{"compound": "Al1 Ga3 Ir4", "space_group": "P4/mmm, #123", "system": "neutral antisite Ir on the Ga sublattice (site 1 of 2), 32 atoms/cell", "method": "HSE06", "density of states within about 0.4 eV of the Fermi level [states/eV per atom]": 0.209}
{"compound": "As3 Be2 P1 Si2", "space_group": "Pm, #6", "method": "LDA", "theoretical band gap [eV]": 0.44}